First-principles data

We ran r2SCAN on ZnPbS2 (Pnma, No. 62) and found that its volume is 23.8 Å³ per atom.

We ran r2SCAN+D4 on ordered LuSBr0.5Cl0.5 (Pmm2, No. 25) (remark: without LO-TO splitting) and found that its top optical phonon is 328 cm⁻¹.

When Ag2SrGeS4 (I222, No. 23) is calculated with r2SCAN+rVV10, the density-of-states mass of the electrons is 0.28 mₑ, the electron mass in the lightest direction is 0.19 mₑ, the electron mass in the heaviest direction is 0.44 mₑ, the electrons' distance to the next band at their edge is 1.56 eV, the density-of-states mass of the holes is 0.48 mₑ and the hole mass in the lightest direction is 0.32 mₑ.

When TlLiRbAsO4 (Cmc21, No. 36) is calculated with HSE06, the calculated least direct gap is 4.94 eV and the calculated band gap with spin-orbit coupling is 4.55 eV.

When ordered LaMg1.5Cd0.5 (P63/mmc, No. 194) is calculated with r2SCAN, the net moment is 0.11 μB per atom.

We ran r2SCAN on InYNa2O4 (C2/m, No. 12) and found that its volume is 13.1 Å³ per atom.

We ran r2SCAN on CuYSi (P63/mmc, No. 194) and found that its resistivity at 300 K is 45.7 μΩ cm.

When CaCd2In (Fm-3m) is calculated with r2SCAN, from the optical spectrum, the plasma energy of the free electrons is 6.66 eV.